DFT results

crystal & space group & theory & mean Cu Bader volume [Å3] & mean Cd Bader volume [Å3] & mean Ge Bader volume [Å3] & mean Se Bader volume [Å3] \\
\hline
Cu$_2$CdGeSe$_4$ & Pc, monoclinic & DFT-r2SCAN & 15.5 & 21.3 & 16.6 & 29.1 \\